At the r²SCAN+D3(BJ)-ATM+SOC level, YInSc8Ga2N12 in C2/m (remark: doubtful: it includes the strain energy of another functional's geometry) shows an alloy formation enthalpy from the Cmmm parent compounds YSc4GaN6 and InSc4GaN6 of -7.475 meV atom⁻¹.